We ran rev-vdW-DF2 on solid Ru(C17H29)(C13H19) (C17H29 has SMILES CC(C)(C)c1cc(C(C)(C)C)[c-](C(C)(C)C)c1, C13H19 has SMILES C=C(C)[CH-]C1=CCC2CC1C2(C)C) (molecular crystal in P212121, 4 formula units in the primitive cell, hypothetical structure modelled on the Fe analogue) and found that its mean distance between bonded ruthenium and carbon atoms is 2.217 Å, its shortest H···H contact between neighboring molecules is 2.09 Å, its closest approach of carbon and hydrogen atoms in different molecules is 2.66 Å and its shortest C···C contact between neighboring molecules is 3.48 Å.